DFT results

Task: estimate the DFT-PBEsol result for the band of the wag of NH2 bonded to N (mixed with the antisymmetric Mo-Cl stretch of Cl bonded to Mo; skeletal bend at Mo bonded to three Cl, N and O; one mode per cell) at the reacting site after the step O-MoCl4* + N2H4 → O-MoCl3(NHNH2)* + HCl (earlier: MoCl5 binds at O-H and loses Cl as HCl) on low-cristobalite SiO₂(101) (single-silanol coverage: 4.9 nm⁻²) (1.6 nm² cell) (remark: not checked against measurements; the product may have lower forms).
Answer: infrared intensity per cell for polarization perpendicular to the surface 11 km/mol